DFT results

Calculations on the reaction Hf(NMe2)* + 3 F* → Hf vacancy + HfF3(NMe2)(g) at a top Hf atom (originally bonded to 6 F) on glassy HfOF2 (1.39 nm² cell) with HSE06-D3(BJ)//r²SCAN+rVV10 (remark: not checked against measurements; one site of one small amorphous model) yield a desorption energy of the etch product of 2.84 eV.
Calculations on the reaction ZrBr3* + F* → Zr vacancy + ZrFBr3(g) at a top Zr atom (originally bonded to 6 F) on glassy ZrF4 (1.39 nm² cell) with ωB97M-V//r²SCAN+rVV10 (remark: not checked against measurements; a state may be metastable; one site of one small amorphous model) yield a desorption energy of the etch product of 1.78 eV.
Calculations on the reaction ZrH4* → Zr vacancy + ZrH4(g) at a top Zr atom (originally bonded to 6 F; already out on the surface, 6.4 Å from its lattice site) on fluorinated m-ZrO2(-111) with 18.0 F/nm² (in a rebuilt form of the surface, 1.33 nm² cell) with RPBE//r²SCAN+rVV10 (remark: not checked against measurements; includes a rearrangement of the surface; the surface has many rebuilt forms, and lower ones may exist; the surface is metastable, as it has a lower form) yield a desorption energy of the etch product of 1.79 eV.
Calculations on the reaction CoH* + Cl* → CoHCl(g) at the added Co atom (originally bonded to 4 Cl) on CoCl2(10-14) with one added CoCl2 unit (1.49 nm² cell) with HSE06-D3(BJ)//r²SCAN+rVV10 (remark: not checked against measurements; a structure isn't fully relaxed) yield a desorption energy of the etch product of 1.58 eV.